{"formula": "hcp-Ru STGB (11-21)[1-100] with Mg solute", "case": "substituting on the most compressed Ru site, one solute atom per 0.84 nm²", "xc": "r2SCAN meta-GGA", "remark": "this method missed its lab check", "segregation energy from a substitutional site in bulk Ru (negative if bound) [eV]": -0.26}
{"formula": "gas-phase dissociative ionization e⁻ + Hdmae → NMe2 + CH2CH2OH⁺ (rearranged) + 2 e⁻", "case": "parent molecule: 2-dimethylaminoethanol", "xc": "CCSD(T)//ωB97X-D3(BJ)", "thermochemical threshold energy at 0 K [eV]": 9.86}
{"formula": "amorphous In-Zn oxide (In:Zn = 1:3)", "case": "Zn atom (neighbours O at 1.93, 1.93 and 2.03 Å; H at 1.60 Å; nearest metal Zn at 2.62 Å; 1.6 Å from the defect) at an O vacancy holding one H (charge +1; as H on metal; the missing O was bonded to 2 In and 2 Zn; nearest metals Zn at 1.8 Å, Zn at 2.3 Å, In at 2.5 Å, In at 2.6 Å and Zn at 2.8 Å)", "xc": "LAK on r2SCAN geometries", "remark": "such values missed their lab check; a learned potential made the glass", "quadrupole coupling C_Q of ⁶⁷Zn [MHz]": 15.6, "field-gradient asymmetry η": 0.79}
{"formula": "gas-phase dissociative electron attachment e⁻ + InMe(SiMe3) → In(SiMe3) + CH3⁻", "xc": "r2SCAN-D4//ωB97X-D3(BJ)", "remark": "not checked against measurements", "thermochemical threshold energy at 0 K [eV]": 1.56}
{"formula": "gas-phase reaction Sb(SiH3)2⁻ → Sb(SiH3) + SiH3⁻", "xc": "ωB97M-V//ωB97X-D3(BJ)", "remark": "not checked against measurements", "dissociation energy at 0 K [eV]": 2.99}
{"formula": "amorphous In-Ga-Zn-O (In:Ga:Zn = 1:3:2)", "case": "O atom (neighbours Ga at 1.84 Å (which has 4 O), Ga at 1.85 Å (4 O), Zn at 1.97 Å (4 O)), defect-free, quenched sample 2", "xc": "r2SCAN meta-GGA", "remark": "not checked against measurements; a learned potential made the glass", "initial-state O 1s binding-energy shift (relative to its element's mean in the defect-free film) [eV]": 0.41}
{"formula": "aqueous conversion of [CoF2(H2O)4]⁺ (octahedral, singlet) to [CoF2(H2O)4]⁺ (octahedral, quintet)", "xc": "r2SCAN-D4/SMD//B3LYP-D4 with no outer waters", "remark": "not checked against measurements", "standard Gibbs energy change at 25 °C [kJ/mol]": -16.8}
{"formula": "the reaction Ru(tmm)(CO)3* → Ru(tmm)(CO)2* + CO* on Al-terminated RuAl(100)", "case": "tmm: trimethylenemethane", "xc": "harmonic transition-state theory on optB88-vdW//rev-vdW-DF2", "remark": "the same calculation in rev-vdW-DF2 missed its lab check on barriers; a bond is so stretched that an adsorbate may be little more than its pieces; DFT didn't follow the whole path", "log10 of the backward rate constant in s⁻¹ (300 °C, per site at unit coverages)": -6.4}
{"formula": "aqueous conversion of [Zr(CH3O3S)(OH)3(H2O)2] (distorted octahedral, singlet, ligand bound by 1 sulfuryl O) to [Zr(CH3O3S)(OH)3(H2O)3] (capped octahedral, singlet, ligand bound by 1 sulfuryl O)", "case": "balanced by liquid water; ligand, in any protonation state: methanesulfonate", "xc": "LC-ωPBE-D3(BJ)/SMD//B3LYP-D4 with no outer waters", "remark": "not checked against measurements", "standard Gibbs energy change at 25 °C [kJ/mol]": 28.5}
{"formula": "low-density non-crystalline InGaZnO4 (mass density 4.75 g/cm³)", "case": "O atom (bonded to 1 In, 1 Ga and 1 Zn; 3.79 Å from the defect) at interstitial H (charge -1; as a hydroxyl; nearest metals In at 2.6 Å, Zn at 2.7 Å, In at 2.7 Å, Ga at 3.0 Å and Ga at 3.1 Å)", "xc": "r2SCAN meta-GGA", "remark": "such values missed their lab check; a learned potential made the glass; metals trap two of the electrons, and in HSE06 such forms are almost never as stable as charge +1", "quadrupole coupling C_Q of ¹⁷O [MHz]": 4.99, "field-gradient asymmetry η": 0.62}
{"formula": "amorphous indium gallium oxide with an atomic In:Ga ratio of 1:1", "case": "O atom (bonded to 1 In and 2 Ga at 1.82 to 2.06 Å), defect-free, quenched sample 4", "xc": "r2SCAN with semicore states", "remark": "such values missed their lab check; a learned potential made the glass", "quadrupole coupling C_Q of ¹⁷O [MHz]": 6.06}
{"formula": "gaseous IrH(SiH3)Cl3", "xc": "ωB97X-D3(BJ)", "remark": "a ground state's spin is unsure; a species has a lower, rearranged form", "dipole moment [D]": 2.30}
{"formula": "Si(001)-(2×1):H with non-rebonded SB steps", "case": "reaction H* + H* → H2(g) (recombinative desorption) at two neighbouring atoms of a step's edge (Si-H and Si-H), 4.73 nm² cell", "xc": "HSE06-D3(BJ)//r2SCAN+rVV10", "remark": "not checked against measurements; its electronic state is in doubt", "reaction energy (to the adsorbed products, before desorption) [eV]": 2.24, "desorption energy of the gaseous product [eV]": 0.08}
{"formula": "gaseous [ZnF2]2", "case": "name: zinc difluoride dimer", "xc": "r2SCAN-D4//ωB97X-D3(BJ)", "remark": "not checked against measurements", "adiabatic ionization energy (the cation is rearranged) [eV]": 12.43, "vertical electron affinity [eV]": 1.08, "adiabatic electron affinity (the anion is rearranged) [eV]": 2.06, "anion vertical detachment energy (the anion is rearranged) [eV]": 3.76}
{"formula": "the aqueous conversion of [Fe(C3H2O4)(H2O)4] (octahedral, quintet, ligand bound by 2 carboxyl O) to [Fe(C3H2O4)(H2O)3] (trigonal bipyramidal, quintet, ligand bound by 2 carboxyl O)", "case": "balanced by liquid water; ligand, in any protonation state: malonate", "xc": "LC-ωPBE-D3(BJ)/SMD//B3LYP-D4 with no outer waters", "remark": "not checked against measurements", "standard Gibbs energy change at 25 °C [kJ/mol]": 2.6}
{"formula": "Si₂Ge≡Ge• centre near the SiO2/relaxed Si0.25Ge0.75(001) interface", "case": "1.4 Å into the Si0.25Ge0.75 from interface 1, Fermi level at the VBM of Si0.25Ge0.75, against H2 molecules", "xc": "r2SCAN meta-GGA", "remark": "one site in one model; not checked against measurements", "formation energy from the H-passivated site (charge +1) [eV]": 1.05, "formation energy from the H-passivated site (charge 0) [eV]": 0.77, "formation energy from the H-passivated site (charge -1) [eV]": 1.05}
{"formula": "clean GaAs(110)", "case": "reaction Te (adatom) + As (top layer) → Te (top layer) + As (adatom) (an adatom's exchange into the top layer), 1.35 nm² cell", "xc": "rev-vdW-DF2//r2SCAN+rVV10", "remark": "not checked against measurements; a spin crossing wasn't calculated; its electronic state is in doubt", "activation barrier [eV]": 1.03, "reverse barrier [eV]": 0.96}
{"formula": "H3O⁺-mediated Si–N hydrolysis in the SiN_x cluster model SiH(OH)2-NHSiH3 in aqueous acid", "case": "3 further explicit waters, etchant at 1 mol/L, associative path", "xc": "B3LYP-D4/C-PCM", "remark": "this method missed its lab check; the vibrations don't confirm a saddle; ωB97M-V's Si-N barriers are far below those from measured etch rates", "Gibbs energy rise at 25 °C (between the two points that set ωB97M-V's barrier) [kJ/mol]": 40.7}
{"formula": "B4 ZnO", "case": "substitutional arsenic impurity at the zinc site, charge +2, spin 1/2, about C3v symmetry", "xc": "PBEsol on HSE06 geometries", "remark": "this charge is never the stable one", "net spin on all the As atoms [electrons]": 0.18, "net spin on all the O atoms [electrons]": 0.69, "net spin on all the Zn atoms [electrons]": 0.13}
{"formula": "4H-SiC", "case": "pair made of a substitutional fluorine impurity at the carbon site and a vacant silicon site, on the hexagonal site of C and the quasi-cubic site of Si, net spin 0 μB at charge -1 and 1 μB at charge -2, in a metastable form at charge -2", "xc": "HSE06 hybrid DFT", "transition level above valence band (-1/-2) [eV]": 2.76, "transition level below conduction band (-1/-2) [eV]": 0.38}
{"formula": "amorphous In-Ga-Zn-O (In:Ga:Zn = 3:1:2)", "case": "Ga atom (neighbours O at 1.89, 1.92, 1.95, 2.00 and 2.11 Å; nearest metal Zn at 2.81 Å; 4.25 Å from the defect) at interstitial H (charge 0; as H on metal; nearest metals Zn at 1.7 Å, Zn at 1.9 Å, Zn at 2.7 Å, In at 3.0 Å and Zn at 3.1 Å)", "xc": "LAK on r2SCAN geometries", "remark": "a learned potential made the glass; the structure isn't a minimum in HSE06; this form is never the stable one in HSE06", "net s spin on the atom (in its PAW sphere) [electrons]": 0.002, "net p spin on the atom (in its PAW sphere) [electrons]": 0.003, "net d spin on the atom (in its PAW sphere) [electrons]": 0.002}
{"formula": "pair of neutral Rh and Tl atoms in vacuum", "case": "lowest electronic state found, relative to the separate atoms", "xc": "scalar-relativistic MP2", "remark": "not checked against measurements", "interaction energy (0.4 Å apart) [eV]": 8162.9, "interaction energy (1 Å apart) [eV]": 298.1}
{"formula": "Si-doped polar orthorhombic (Pca2_1) ZrO2 with Si on 6.25% of cation sites, the dopants filling adjacent cation planes normal to the polar phase's c axis in turn", "case": "stress-free, Zr30Si2O64 cell, single domain, axis 1 the long one and 3 along the polarization as counted from fluorite", "xc": "r2SCAN+rVV10", "remark": "not checked against measurements", "piezoelectric constant e33 [C/m²]": -1.56, "piezoelectric constant e31 [C/m²]": -1.51, "piezoelectric constant e32 [C/m²]": -2.12, "piezoelectric constant e15 [C/m²]": -0.21, "piezoelectric constant e24 [C/m²]": 0.76}
{"formula": "TiAl3", "sg": "I4/mmm", "case": "C trapped at a vacancy of Ti, C next to 4 Al and 1 Ti, including the vacancy's formation, C taken from diamond, removed Ti referred to the pure element", "xc": "PBEsol on rescaled r2SCAN geometries", "remark": "not checked against measurements; a site further from the vacancy may bind it more", "solution energy (without zero-point energy) [eV]": 3.48}